Within r2SCAN meta-GGA, an O atom (neighbours Ga at 1.88 Å (which has 5 O), Zn at 1.94 Å (5 O), Zn at 2.03 Å (4 O), In at 2.31 Å (6 O); 2.54 Å from the defect) at interstitial H (charge -1; as H on metal; nearest metals Zn at 1.7 Å, Zn at 1.9 Å, In at 2.3 Å, Ga at 2.4 Å and Zn at 3.1 Å) in a-In–Ga–Zn–O with cation ratio In:Ga:Zn = 5:1:3 (remark: such values missed their lab check; a learned potential made the glass; usually not the lowest form at this charge) is found to have a nuclear quadrupole coupling constant C_Q of ¹⁷O of 1.64 MHz and an asymmetry η_Q of the quadrupole coupling tensor of 0.55.
An O atom (bonded to 2 Ga and 1 Zn; 2.80 Å from the defect) at an O vacancy (charge +2; the missing O was bonded to 3 Ga and 1 Zn; nearest metals Ga at 2.4 Å, Ga at 2.4 Å, Ga at 2.5 Å, Zn at 2.7 Å and Zn at 3.0 Å) in a-Ga-Zn-O (cation ratio Ga:Zn = 2:1) was studied in r2SCAN meta-GGA (remark: such values missed their lab check; a learned potential made the glass; includes a lasting rearrangement of the glass), where its nuclear quadrupole coupling constant C_Q of ¹⁷O equals 7.02 MHz and its asymmetry η_Q of the quadrupole coupling tensor equals 0.30.
Within HSE06 on r2SCAN geometries, an O atom (bonded to 2 In and 2 Zn; 3.49 Å from the defect) at interstitial H (charge -1; as H on metal; nearest metals In at 1.8 Å, In at 2.7 Å, Zn at 2.9 Å, In at 2.9 Å and Zn at 3.5 Å) in amorphous In-Zn oxide (In:Zn = 1:1) (remark: such values missed their lab check; a learned potential made the glass; the structure isn't a minimum in HSE06; usually not the lowest form at this charge) is found to have a nuclear quadrupole coupling constant C_Q of ¹⁷O of -2.62 MHz.
Within LAK on r2SCAN geometries, an O atom (bonded to 3 Ga; 3.46 Å from the defect) at an O vacancy with one H 2.6 Å away (charge -1; as H on metal; the missing O was bonded to 4 Ga; the metals nearest to the vacant site are Ga at 1.5 Å, Ga at 1.8 Å, Ga at 2.3 Å, Ga at 2.3 Å and Ga at 3.3 Å) in amorphous Ga2O3 (remark: such values missed their lab check; a learned potential made the glass; metals trap two of the electrons) is found to have a nuclear quadrupole coupling constant C_Q of ¹⁷O of 5.22 MHz.
Within LAK on r2SCAN geometries, an O atom (bonded to 2 In and 2 Zn; 2.67 Å from the defect) at interstitial H (charge -1; as H on metal; nearest metals In at 1.9 Å, In at 1.9 Å, In at 3.1 Å, In at 3.3 Å and Zn at 3.4 Å) in amorphous In-Zn oxide (In:Zn = 5:1) (remark: such values missed their lab check; a learned potential made the glass; usually not the lowest form at this charge) is found to have a nuclear quadrupole coupling constant C_Q of ¹⁷O of -2.21 MHz.
Within r2SCAN meta-GGA, an O atom (bonded to 1 In, 1 Ga and 2 Zn; 2.86 Å from the defect) at an O vacancy (charge +2; the missing O was bonded to 3 Ga; nearest metals Ga at 1.6 Å, Ga at 2.1 Å, Ga at 2.7 Å, Ga at 2.7 Å and In at 3.2 Å) in amorphous InGaZnO4 cooled from the melt at 3 K/ps (remark: such values missed their lab check; a learned potential made the glass; includes a lasting rearrangement of the glass) is found to have a nuclear quadrupole coupling constant C_Q of ¹⁷O of -2.58 MHz and an asymmetry η_Q of the quadrupole coupling tensor of 0.42.
Within r2SCAN meta-GGA, an O atom (bonded to 3 In and 1 Zn; 3.46 Å from the defect) at interstitial H (charge -1; as H on metal; nearest metals Zn at 1.6 Å, In at 2.0 Å, In at 2.7 Å, Ga at 3.1 Å and In at 3.4 Å) in a-In–Ga–Zn–O with cation ratio In:Ga:Zn = 3:1:1 (remark: such values missed their lab check; a learned potential made the glass; usually not the lowest form at this charge; the sign means little, as η is near 1) is found to have a nuclear quadrupole coupling constant C_Q of ¹⁷O of 2.27 MHz and an asymmetry η_Q of the quadrupole coupling tensor of 1.
Within LAK on r2SCAN geometries, an O atom (neighbours Ga at 1.83 Å (which has 4 O), In at 2.10 Å (6 O), In at 2.40 Å (5 O); 2.37 Å from the defect) at interstitial H (charge -1; as H on metal; nearest metals In at 1.9 Å, In at 2.0 Å, In at 2.3 Å, Ga at 3.2 Å and In at 3.3 Å) in a-In-Ga-O (cation ratio In:Ga = 2:1) (remark: such values missed their lab check; a learned potential made the glass; usually not the lowest form at this charge) is found to have a nuclear quadrupole coupling constant C_Q of ¹⁷O of 4.50 MHz and an asymmetry η_Q of the quadrupole coupling tensor of 0.61.
An O atom (bonded to 4 Zn; 3.09 Å from the defect) at interstitial H (charge -1; as a hydroxyl; nearest metals Zn at 2.4 Å, Zn at 2.6 Å, Zn at 2.7 Å, Zn at 2.9 Å and Zn at 3.0 Å) in a-In-Zn-O (cation ratio In:Zn = 1:5) was studied in HSE06 on r2SCAN geometries (remark: such values missed their lab check; a learned potential made the glass; it may ionize in a larger cell; metals trap two of the electrons, and in HSE06 such forms are almost never as stable as charge +1), where its nuclear quadrupole coupling constant C_Q of ¹⁷O equals -2.21 MHz.
Within r2SCAN meta-GGA, an O atom (bonded to 3 In; 2.32 Å from the defect) at an O vacancy holding two H (charge +2; as one H on metal and a hydroxyl; the missing O was bonded to 4 In; nearest metals In at 2.1 Å, In at 2.1 Å, In at 2.4 Å, In at 2.6 Å and In at 3.5 Å) in glassy In2O3 (remark: such values missed their lab check; a learned potential made the glass) is found to have a nuclear quadrupole coupling constant C_Q of ¹⁷O of 5.44 MHz and an asymmetry η_Q of the quadrupole coupling tensor of 0.20.
Within r2SCAN meta-GGA, an O atom (bonded to 1 In, 1 Ga and 1 Zn; to 2 Ga and 1 Zn without the defect; 2.89 Å from the defect) at an O vacancy with one H 2.3 Å away (charge -1; as H on metal; the missing O was bonded to 2 In and 2 Ga; the metals nearest to the vacant site are In at 1.8 Å, Ga at 2.2 Å, In at 2.4 Å, Ga at 2.4 Å and In at 2.8 Å) in a-In–Ga–Zn–O with cation ratio In:Ga:Zn = 3:2:1 (remark: such values missed their lab check; a learned potential made the glass; metals trap two of the electrons, and in HSE06 such forms are almost never as stable as charge +1) is found to have a nuclear quadrupole coupling constant C_Q of ¹⁷O of 4.42 MHz and an asymmetry η_Q of the quadrupole coupling tensor of 0.23.
Within HSE06 on r2SCAN geometries, an O atom (bonded to 2 In and 1 Ga; 3.68 Å from the defect) at interstitial H (charge +1; as a hydroxyl; nearest metals Zn at 2.4 Å, In at 2.6 Å, In at 2.7 Å, Zn at 2.9 Å and Zn at 3.0 Å) in a-In–Ga–Zn–O with cation ratio In:Ga:Zn = 1:1:2 (remark: such values missed their lab check; a learned potential made the glass; the sign means little, as η is near 1) is found to have a nuclear quadrupole coupling constant C_Q of ¹⁷O of 4.16 MHz.
Within HSE06 on r2SCAN geometries, an O atom (of a hydroxyl; neighbours Zn at 1.91 Å (which has 4 O), Zn at 1.99 Å (4 O), Ga at 2.35 Å (5 O); H at 0.993 Å; 0.99 Å from the defect) at interstitial H (charge +1; as a hydroxyl; nearest metals Zn at 2.2 Å, Zn at 2.5 Å, Ga at 2.7 Å, Zn at 2.7 Å and Ga at 2.8 Å) in a-Ga-Zn-O (cation ratio Ga:Zn = 1:1) (remark: such values missed their lab check; a learned potential made the glass; includes a lasting rearrangement of the glass; the sign means little, as η is near 1) is found to have a nuclear quadrupole coupling constant C_Q of ¹⁷O of -4.37 MHz and an asymmetry η_Q of the quadrupole coupling tensor of 0.91.
Within LAK on r2SCAN geometries, an O atom (bonded to 3 Ga and 1 Zn at 1.88 to 2.07 Å) in a-Ga-Zn-O (cation ratio Ga:Zn = 5:1) (quenched structure 5, no defects) (remark: such values missed their lab check; a learned potential made the glass) is found to have a nuclear quadrupole coupling constant C_Q of ¹⁷O of 2.18 MHz.
Within LAK on r2SCAN geometries, an O atom (bonded to 4 In at 2.09 to 2.31 Å) in amorphous In-Ga oxide (In:Ga = 3:1) (defect-free, quenched sample 8) (remark: such values missed their lab check; a learned potential made the glass) is found to have a nuclear quadrupole coupling constant C_Q of ¹⁷O of 1.27 MHz.
An O atom (bonded to 4 In at 2.11 to 2.47 Å) in amorphous In-Ga-Zn oxide (In:Ga:Zn = 2:1:3) (defect-free, quenched sample 6) was studied in r2SCAN with semicore states (remark: such values missed their lab check; a learned potential made the glass; the sign means little, as η is near 1), where its nuclear quadrupole coupling constant C_Q of ¹⁷O equals 1.55 MHz.
An O atom (bonded to 4 In; 3.55 Å from the defect) at an O vacancy holding two H (charge 0; as two H on metals; the missing O was bonded to 2 In and 2 Zn; nearest metals Zn at 2.1 Å, In at 2.3 Å, In at 2.5 Å, In at 3.0 Å and Zn at 3.3 Å) in a-In-Zn-O (cation ratio In:Zn = 2:1) was studied in r2SCAN meta-GGA (remark: such values missed their lab check; a learned potential made the glass; includes a lasting rearrangement of the glass; the sign means little, as η is near 1), where its nuclear quadrupole coupling constant C_Q of ¹⁷O equals -1.16 MHz and its asymmetry η_Q of the quadrupole coupling tensor equals 0.98.
Within LAK on r2SCAN geometries, an O atom (bonded to 1 In and 2 Ga; 2.96 Å from the defect) at an O vacancy holding one H (charge -1; as H on metal; the missing O was bonded to 3 Ga; nearest metals Ga at 1.6 Å, Ga at 2.1 Å, Ga at 2.9 Å, In at 3.1 Å and In at 3.4 Å) in a-In-Ga-O (cation ratio In:Ga = 1:2) (remark: such values missed their lab check; a learned potential made the glass; metals trap two of the electrons, and in HSE06 such forms are almost never as stable as charge +1; includes a lasting rearrangement of the glass; the sign means little, as η is near 1) is found to have a nuclear quadrupole coupling constant C_Q of ¹⁷O of -3.22 MHz.
Within LAK on r2SCAN geometries, an O atom (bonded to 1 Ga and 3 Zn; 3.00 Å from the defect) at interstitial H (charge -1; as a hydroxyl; nearest metals Zn at 2.4 Å, Zn at 2.4 Å, Ga at 2.5 Å, Zn at 2.9 Å and Zn at 3.1 Å) in amorphous Ga-Zn oxide (Ga:Zn = 1:2) (remark: such values missed their lab check; a learned potential made the glass; metals trap two of the electrons, and in HSE06 such forms are almost never as stable as charge +1; includes a lasting rearrangement of the glass) is found to have a nuclear quadrupole coupling constant C_Q of ¹⁷O of 3.29 MHz.
Within HSE06 on r2SCAN geometries, an O atom (bonded to 2 Ga and 1 Zn; 3.39 Å from the defect) at interstitial H (charge +1; as a hydroxyl; nearest metals Ga at 2.5 Å, Zn at 2.6 Å, In at 3.0 Å, Zn at 3.0 Å and Zn at 3.1 Å) in a-In–Ga–Zn–O with cation ratio In:Ga:Zn = 1:3:6 (remark: such values missed their lab check; a learned potential made the glass) is found to have a nuclear quadrupole coupling constant C_Q of ¹⁷O of 5.57 MHz.
An O atom (bonded to 1 In, 2 Ga and 1 Zn; 3.35 Å from the defect) at interstitial H (charge -1; as H on metal; nearest metals In at 1.9 Å, In at 2.0 Å, Ga at 3.0 Å, Ga at 3.2 Å and In at 3.4 Å) in amorphous In-Ga-Zn oxide (In:Ga:Zn = 2:3:1) was studied in LAK on r2SCAN geometries (remark: such values missed their lab check; a learned potential made the glass; the structure isn't a minimum in HSE06; usually not the lowest form at this charge), where its nuclear quadrupole coupling constant C_Q of ¹⁷O equals 4.75 MHz.
Within LAK on r2SCAN geometries, an O atom (bonded to 1 In and 2 Ga at 1.84 to 2.11 Å) in a-In–Ga–Zn–O with cation ratio In:Ga:Zn = 1:4:1 (quenched structure 3, no defects) (remark: such values missed their lab check; a learned potential made the glass) is found to have a nuclear quadrupole coupling constant C_Q of ¹⁷O of 5.46 MHz.
Within LAK on r2SCAN geometries, an O atom (bonded to 1 In and 2 Ga; 2.85 Å from the defect) at an O vacancy holding one H (charge +1; as H on metal; the missing O was bonded to 2 In and 2 Ga; nearest metals Ga at 2.1 Å, In at 2.2 Å, Ga at 2.4 Å, In at 2.9 Å and In at 3.4 Å) in a-In-Ga-O (cation ratio In:Ga = 1:1) (remark: such values missed their lab check; a learned potential made the glass; the structure isn't a minimum in HSE06) is found to have a nuclear quadrupole coupling constant C_Q of ¹⁷O of 5.47 MHz.
An O atom (bonded to 2 In and 2 Zn; 2.85 Å from the defect) at an O vacancy holding two H (charge 0; as two H on metals; the missing O was bonded to 1 In and 2 Zn; nearest metals Zn at 1.9 Å, In at 2.1 Å, Zn at 2.1 Å, Zn at 2.8 Å and Zn at 3.0 Å) in a-In–Ga–Zn–O with cation ratio In:Ga:Zn = 5:1:6 was studied in LAK on r2SCAN geometries (remark: such values missed their lab check; a learned potential made the glass; includes a lasting rearrangement of the glass), where its nuclear quadrupole coupling constant C_Q of ¹⁷O equals 2.13 MHz.
Within LAK on r2SCAN geometries, an O atom (bonded to 3 Ga; 3.92 Å from the defect) at interstitial H (charge -1; as a hydroxyl; nearest metals Ga at 2.5 Å, Ga at 2.6 Å, Ga at 2.8 Å, Ga at 3.0 Å and Ga at 3.2 Å) in a-In-Ga-O (cation ratio In:Ga = 1:5) (remark: such values missed their lab check; a learned potential made the glass; metals trap two of the electrons, and in HSE06 such forms are almost never as stable as charge +1; includes a lasting rearrangement of the glass) is found to have a nuclear quadrupole coupling constant C_Q of ¹⁷O of 3.20 MHz.
An O atom (bonded to 1 In and 3 Ga; 1.83 Å from the defect) at an O vacancy (charge +2; the missing O was bonded to 1 In and 2 Ga; nearest metals In at 2.2 Å, Ga at 2.4 Å, Ga at 2.8 Å, Ga at 2.9 Å and Zn at 3.0 Å) in amorphous In-Ga-Zn oxide (In:Ga:Zn = 1:3:2) was studied in r2SCAN meta-GGA (remark: such values missed their lab check; a learned potential made the glass), where its nuclear quadrupole coupling constant C_Q of ¹⁷O equals 1.63 MHz and its asymmetry η_Q of the quadrupole coupling tensor equals 0.46.
An O atom (bonded to 2 In and 1 Ga; 2.71 Å from the defect) at an O vacancy with one H 2.5 Å away (charge -1; as H on metal; the missing O was bonded to 3 In and 1 Ga; the metals nearest to the vacant site are Ga at 1.6 Å, In at 2.1 Å, In at 2.2 Å, In at 2.4 Å and In at 3.6 Å) in a-In–Ga–Zn–O with cation ratio In:Ga:Zn = 10:1:1 was studied in LAK on r2SCAN geometries (remark: such values missed their lab check; a learned potential made the glass; the structure isn't a minimum in HSE06; metals trap two of the electrons, and in HSE06 such forms are almost never as stable as charge +1), where its nuclear quadrupole coupling constant C_Q of ¹⁷O equals 3.51 MHz.
Within r2SCAN meta-GGA, an O atom (bonded to 1 In, 1 Ga and 1 Zn; to 2 In, 1 Ga and 1 Zn without the defect; 3.30 Å from the defect) at interstitial H (charge -1; as a hydroxyl; nearest metals Zn at 2.3 Å, Zn at 2.4 Å, In at 2.4 Å, Zn at 2.5 Å and Ga at 3.3 Å) in a-In–Ga–Zn–O with cation ratio In:Ga:Zn = 2:1:2 (remark: such values missed their lab check; a learned potential made the glass; it may ionize in a larger cell; metals trap two of the electrons, and in HSE06 such forms are almost never as stable as charge +1) is found to have a nuclear quadrupole coupling constant C_Q of ¹⁷O of 2.80 MHz and an asymmetry η_Q of the quadrupole coupling tensor of 0.13.
An O atom (bonded to 1 Ga and 3 Zn; 3.57 Å from the defect) at interstitial H (charge +1; as a hydroxyl; nearest metals Zn at 2.3 Å, Ga at 2.6 Å, Ga at 2.7 Å, In at 2.9 Å and Zn at 2.9 Å) in a-In–Ga–Zn–O with cation ratio In:Ga:Zn = 1:1:4 was studied in HSE06 on r2SCAN geometries (remark: such values missed their lab check; a learned potential made the glass; the sign means little, as η is near 1), where its nuclear quadrupole coupling constant C_Q of ¹⁷O equals 3.53 MHz.